First-principles data

[r²SCAN+rVV10] free-standing (101) slab of polar orthorhombic (Pca21) HfO₂ with 12 cation layers, P along c, 1 F⁻ adsorbed on the P+ surface and 1 F substituting for O on the P− surface per 36 Å² (remark: not checked against measurements): cation layer 7–8 spacing (numbering from the +P face) = 1.809 angstrom, cation layer 8–9 spacing (numbering from the +P face) = 1.824 angstrom, cation layer 9–10 spacing (numbering from the +P face) = 1.784 angstrom, cation layer 10–11 spacing (numbering from the +P face) = 1.918 angstrom, cation layer 11–12 spacing (numbering from the +P face) = 1.639 angstrom
[r²SCAN+rVV10] free-standing (111) slab of polar orthorhombic (Pca21) ZrO₂ with 10 cation layers, c as polar axis, positive polar surface functionalized with OH⁻ and negative one with H⁺, areal density 1 per 46 Å² each (remark: not checked against measurements): cation layer 7–8 spacing (numbering from the +P face) = 2.964 angstrom, cation layer 8–9 spacing (numbering from the +P face) = 2.970 angstrom, cation layer 9–10 spacing (numbering from the +P face) = 2.953 angstrom
[r²SCAN+rVV10] M-phase (P21/c) Hf₀.₅Zr₀.₅O₂ (111) film with 8 layers of metal ions and vacuum on both sides, interleaved Hf and Zr planes, top and bottom surfaces each with 4 H₂O adsorbed per 49 Å² cell (remark: not checked against measurements; sensitive to the arrangement of H): interlayer spacing between cation layers 7 and 8 (numbered from the surface with the higher vacuum level) = 2.832 angstrom